Within PBEsol on r2SCAN geometries, an extra Mo atom in amorphous W4N (relaxed from the largest voids, mean over sites) (remark: the same calculation in r2SCAN missed its lab check; a learned potential made the glass; other atoms move most in some hops; single hops understate the barrier to diffusion) is found to have a lowest hopping barrier (single jump) of 1.65 eV and a formation energy of the saddle-point configuration of the lowest-barrier hop, with μ_Mo = E(bulk Mo) of 2.45 eV.

Si on Hf's site next to Si on Hf's site in HfO2 (Pca21) (in its lowest form at each charge) was studied in HSE06 hybrid DFT (remark: not checked against measurements), where its relaxation volume ΔV_rel of the -2 charge state, Fermi energy at the valence band edge equals 10.2 Å^3, its relaxation volume at charge -2, Fermi level at the bottom of the conduction band equals 7.4 Å^3, its rate of change of the formation energy with equibiaxial tensile strain in (001), charge -2, Fermi level at the top of the valence band equals -209 meV/% and its strain coefficient of the formation energy for uniaxial stress along [100], tension positive, charge state q = -2, E_F = VBM equals -67 meV/%.

the gas-phase reaction BH2OC(CH3)(CHC(CH3)(O)) → BHOC(CH3)(CHC(CH3)(O)) + H was studied in rev-vdW-DF2//PBE0-D3(BJ) (remark: not checked against measurements), where its enthalpy of reaction at 298 K equals 250.3 kJ mol⁻¹.

Cl at the metal/ceramic-type coincidence boundary joining Cu(111) to the Si-terminated (111) face of 3C-SiC (substituting on the most compressed Cu site, one solute atom per 0.72 nm², matched at 13:9 surface cells, rotated by 13.9°, SiC strained by -1.4% and -1.4%) was studied in r2SCAN meta-GGA (remark: not checked against measurements; an idealized interface, with no sites tried inside the SiC), where its ΔE_seg (bulk Cu substitutional reference, negative = exothermic segregation) equals -0.08 eV.